Calculated properties

Within DD-r2SCANH, tin substituting for indium (site 4 of 6) in trigonal In3GaSe2S2 [P3m1] (1-in-18 replacement) is found to have a calculated widest gap near the Fermi level of 0.880 eV and a largest spin moment on one atom of 0.142 μB.

Gallium substituting for aluminum in a sheet of AlAsSiS (1-in-12 replacement) was studied in r2SCAN+D3(BJ)-ATM (remark: doubtful), where its electron affinity equals 3.84 eV.

Within PET-OMat-S (machine-learned potential), Pd3Te2 [Ibam] is found to have a volume of 20.3 Å³ per atom.

Zinc substituting for aluminum in trigonal In3AlAsSb3 [P3m1] (1-in-4 replacement) was studied in PBEsol, where its substitution energy equals 0.34 eV.

Within r2SCAN, a neutral strontium vacancy defect in cubic SrNiO3 (supercell size: 40 atoms, reference: pure elements) (remark: doubtful: the cells may be in different spin or electronic states, so their differences needn't come from the stated change) is found to have a formation energy of 10.04 eV.

rhombohedral Co3PtAl4 [R3] was studied in HSE06, where its magnetic moment equals 0.62 μB per atom.

A neutral gold vacancy defect (site 2 of 2) in monoclinic AuI [C2/m] (32-atom supercell, I-rich conditions) was studied in mBEEF (remark: doubtful: it includes the strain energy of another functional's geometry), where its formation energy equals -0.31 eV.

Indium substituting for cobalt in cubic TaCo2 [Fd-3m] (1-in-16 replacement) was studied in r2SCAN (remark: doubtful), where its substitution energy equals 1.51 eV.

Within HSE06, hafnium substituting for strontium (16-fold site) in monoclinic Sr3Ag11 [C2/m] (1-in-6 replacement) is found to have a substitution energy of 2.34 eV.

The (111) surface of L12 TiAl3 [Pm-3m] (4.6 Å film) was studied in LDA (VWN) (remark: doubtful: it includes the strain energy of another functional's geometry), where its surface energy equals 1.52 J/m².

A 2D slab of orthorhombic BiNO4 [Aem2] (2 monolayers) was studied in r2SCAN+D3(BJ)-ATM, where its ionization energy equals 8.53 eV.

Within PBEsol, trigonal BaMgCu2Si2 [P-3m1] is found to have a density of states within about 0.4 eV of the Fermi level of 0.451 states/eV per atom, a shear modulus (Hill average) of 47.90 GPa, a Young's modulus (Hill average) of 118.2 GPa, an elastic constant C11 of 160.1 GPa, an elastic constant C12 of 43.50 GPa and an elastic constant C13 of 36.26 GPa.

Within EAM (force field), CoPtCu4Al [Pm] is found to have a bulk modulus of 123 GPa.

A neutral nitrogen vacancy defect (5-fold site) in orthorhombic Ba2VN3 [Cmcm] (supercell size: 36 atoms, reference: pure elements) was studied in r2SCAN, where its formation energy equals 2.67 eV.

Within HSE06, tetragonal TiNb [P4/mmm] is found to have a density of states within about 0.2 eV of the Fermi level of 1.078 states/eV per atom and a mean Fermi velocity of 5.099 10⁵ m/s.

rhombohedral Au3ZnSn3 [R-3] was studied in PET-OMAD-S (machine-learned potential), where its formation energy equals -0.11 eV per atom.

Fe7Ni2 [P-3m1] was studied in EAM (force field), where its lowest optical phonon at the zone centre (negative if imaginary) equals 111.8 cm⁻¹.

Within LDA, cubic ScNbRuRh [F-43m] is found to have a density of states within about 0.4 eV of the Fermi level of 0.824 states/eV per atom.

Within MACE-MPA-0 (machine-learned potential), tetragonal Mg2SnSiAs4 [I-4] is found to have an elastic constant C44 of 29.83 GPa, a Poisson's ratio (Hill average) of 0.347, a longitudinal speed of sound in a polycrystal of 4.868 km/s, a transverse speed of sound in a polycrystal of 2.353 km/s and an elastic Debye temperature of 265.4 K.

Within HSE06, tetragonal Y2BiO2 [I4/mmm] is found to have a density of states within about 0.4 eV of the Fermi level of 0.108 states/eV per atom.

Within HSE06, nitrogen substituting for oxygen in orthorhombic antiperovskite Ba3SiO (1-in-8 replacement) (remark: doubtful: it includes the strain energy of another functional's geometry) is found to have a substitution energy of 4.58 eV.

cubic RhCoAl2 [Fm-3m] was studied in MS-B86bl, where its density of states within about 0.2 eV of the Fermi level equals 0.336 states/eV per atom and its mean Fermi velocity equals 3.876 10⁵ m/s.

Within HSE06, hexagonal Ta2Co3Sn [P63/mmc] is found to have a calculated band gap of 0.00 eV.

tetragonal MgHf2In3 [P4/mmm] was studied in PET-OMAD-S (machine-learned potential), where its formation energy equals -0.17 eV per atom.